Computed values

Task: estimate the HSE result for AlAgYCa(110) surface (space group #216) (thickness t = 10.2 Å) (remark: doubtful).
Answer: DOS within ~0.2 eV of E_F 0.494 states/eV per atom